Calculated properties

When the (110) CaPtP surface (space group Pmc21, orthorhombic) (7.7 Å thick film) is calculated with PBEsol, the surface energy is 1.36 J/m².
When the (010) GaAl4As2Sb3 surface (space group Cm, monoclinic) (4.2 Å thick film) is calculated with r²SCAN+rVV10 (remark: doubtful: it includes the strain energy of another functional's geometry), the surface energy is 0.66 J/m².
When the (100) Cd2Zn3S2Se3 surface (space group Imm2, orthorhombic) (8.0 Å thick film) is calculated with LDA (remark: doubtful: it includes the strain energy of another functional's geometry), the surface energy is 0.48 J/m².
When the (001) CsTiTe2 surface (space group C2/c, monoclinic) (8.8 Å thick film) is calculated with PET-OMat-S+D3(BJ) (machine-learned potential), the surface energy is 0.61 J/m².
We ran LDA on the (100) PdNi4 surface (space group C2/m, monoclinic) (7.2 Å thick film) (remark: doubtful: it includes the strain energy of another functional's geometry) and found that its surface energy is 2.78 J/m².
When the (010) surface of Pb4SnSe2Te3 (space group Cm) (4.4 Å film) is calculated with r2SCAN, the surface energy is 0.20 J/m².
When the (110) Ti3Ru2 surface (space group P4/mmm, tetragonal) (6.5 Å thick film) is calculated with HSE12 (remark: doubtful: it includes the strain energy of another functional's geometry), the surface energy is 2.80 J/m².
We ran rev-vdW-DF2 on the (110) ScZrRh2 surface (space group Fm-3m, cubic) (11.4 Å thick film) (remark: doubtful: it includes the strain energy of another functional's geometry) and found that its surface energy is 1.68 J/m².
We ran HISS on the (010) Ti2V2C3 surface (space group C2/m, monoclinic) (7.5 Å thick film) (remark: doubtful: it includes the strain energy of another functional's geometry) and found that its surface energy is 3.65 J/m².
We ran r2SCAN on the (001) ZrIn2 surface (space group I41/amd, tetragonal) (6.8 Å thick film) and found that its surface energy is 1.13 J/m².
When the (11-20) surface of Li6AsSb (space group P-6m2) (4.5 Å film) is calculated with r2SCAN, the surface energy is 0.52 J/m².
When the (100) BaBiS2F surface (space group P4/nmm, tetragonal) (10.3 Å thick film) is calculated with PET-MAD-S 1.6+D3(BJ) (machine-learned potential), the surface energy is 0.69 J/m².
We ran r2SCAN on the (001) TiTa2Nb6 surface (space group C2/m, monoclinic) (10.0 Å thick film) and found that its surface energy is 2.70 J/m².
When the (110) surface of ZrNb3C2N2 (space group P4/mmm) (6.7 Å film) is calculated with r2SCAN, the surface energy is 1.48 J/m².
When the (11-20) SnGe3Se3Te surface (space group R3m, rhombohedral) (6.1 Å thick film) is calculated with HSE06, the surface energy is 0.30 J/m².
When the (10-10) RhNiP surface (space group P-62m, hexagonal) (15.3 Å thick film) is calculated with HSE06 (remark: doubtful: it includes the strain energy of another functional's geometry), the surface energy is 1.76 J/m².
When the (100) ditantalum silicide surface (space group I4/mcm, tetragonal) (6.1 Å thick film) is calculated with HSE06 (remark: doubtful: it includes the strain energy of another functional's geometry), the surface energy is 3.68 J/m².
When the (010) CdZn2Te3 surface (space group Imm2, orthorhombic) (6.6 Å thick film) is calculated with HSE06, the surface energy is 0.28 J/m².
When the (110) W5RuPt4 surface (space group P4/mmm, tetragonal) (7.7 Å thick film) is calculated with r2SCAN, the surface energy is 2.94 J/m².
We ran SevenNet-l3i5 (machine-learned potential) on the (001) RhCo2 surface (space group P4/nmm, tetragonal) (10.4 Å thick film) and found that its surface energy is 1.33 J/m².
When the (001) lanthanum tantalate surface (space group I41/a, tetragonal) (11.5 Å thick film) is calculated with r2SCAN, the surface energy is 0.84 J/m².
When the (11-20) Ru3PtAl4 surface (space group R-3m, rhombohedral) (4.2 Å thick film) is calculated with r²SCAN+SOC (remark: doubtful: it includes the strain energy of another functional's geometry), the surface energy is 2.52 J/m².
We ran BEEF-vdW on the (100) surface of Zr2PtGe2 (space group P4/mbm) (9.8 Å film) (remark: doubtful: it includes the strain energy of another functional's geometry) and found that its surface energy is 1.58 J/m².
When the (110) Ni3Cu surface (space group P4/mmm, tetragonal) (3.5 Å thick film) is calculated with PBEsol, the surface energy is 2.45 J/m².